## trigonal LaO$_{6}$RuSb in No. 149, bands: r2scan
DFT-r2SCAN results
width W of the frontier d bands: 1.04 eV
strongest hopping in the frontier d bands: 0.113 eV
spread of the frontier d orbitals' levels: 0.10 eV